DFT results

formula  symmetry  system  functional  averaged surface energy E_surf [J m⁻²]  directionally averaged mean tensile surface stress f [N/m]
Si2BAs  I-42d  (001) surface, ending in half a plane of BAs over 2 Si  DFT (r2SCAN)  1.73  1.8
tetragonal PRu2SiSr (001)  I4mm, tetragonal  top layer half a plane of Sr, then P and, on the other side, top layer half a plane of Sr, then Si  DFT (r2SCAN)  0.97  0.3